{"formula": "ordered CdS0.4Se0.6", "sg": "I-4m2", "case": "(100)-oriented surface, 8.5 Å thick film", "xc": "DFT-PBEsol", "E_surf [J m-2]": 0.36}
{"formula": "RuSeTe", "sg": "P2_1/c", "xc": "DFT-HSE06", "formation enthalpy [eV/atom]": -0.59}
{"formula": "VRuNiGa", "sg": "I-4m2", "case": "Ni-site Fe, 1 of 8 replaced", "xc": "rev-vdW-DF2", "N(E) within ~0.4 eV of E_F [states/eV per atom]": 0.788, "spin polarisation in the vicinity of the Fermi level [%]": -0.91, "total spin magnetic moment of the cell [Bohr magnetons]": 0.652, "maximum site-projected spin moment [Bohr magnetons]": 0.969}
{"formula": "delafossite PdCoO2", "case": "Co-site Ca, 1 of 7 replaced", "xc": "DFT-HSE06", "remark": "doubtful", "N(E) within ~0.4 eV of E_F [states/eV per atom]": 0.077}
{"formula": "ordered Sc0.6Ga0.4N", "sg": "Immm", "case": "(010)-oriented surface, 4.4 Å thick film", "xc": "HISS", "E_vac − E_CBM [eV]": 1.93}
{"formula": "TaW6Mo", "sg": "P4/mmm", "case": "Zr substituting for Ta, 1 in 4", "xc": "DFT-HSE06", "N(E) within ~0.4 eV of E_F [states/eV per atom]": 0.316}
{"formula": "BaSrSn2Se4", "sg": "P2/m", "case": "Bi substituting for Se (next to 1 Ba, 3 Sn and 2 Sr), 1 in 16", "xc": "DFT-PBEsol", "substitution energy E_sub [eV]": 2.36}
{"formula": "ordered Cs0.5K0.5PtO2", "sg": "Amm2", "case": "(010)-oriented surface, 5.1 Å thick film", "xc": "DFT-r2SCAN", "remark": "doubtful", "work function [eV]": 2.92}
{"formula": "Y2ScCu3", "sg": "P4/mmm", "case": "(110)-oriented surface, 9.5 Å thick film", "xc": "DFT-PBEsol", "E_surf [J m-2]": 1.23}
{"formula": "Cd2SeTe", "sg": "P4/nmm", "xc": "PBEsol+D3(BJ)", "N(E) within ~0.2 eV of E_F [states/eV per atom]": 0.352}
{"formula": "ScZr2N3", "case": "(10-10) surface slab, approximately 11 Å thick, {211} in cubic notation, with carbon replacing the outermost nitrogen", "xc": "DFT (LDA)", "N(E) within ~0.2 eV of E_F [states/eV per atom]": 0.495}
{"formula": "SrPt6Ga4", "sg": "P-6m2", "case": "Ga-site Hg (9-fold site), 1 of 12 replaced", "xc": "DFT-r2SCAN", "length of lattice vector a [Å]": 7.370, "c [Å]": 3.991, "average bond length at the dopant site (9 nearest neighbors) [Å]": 2.741, "relative variation of the volume per atom [%]": 1.979}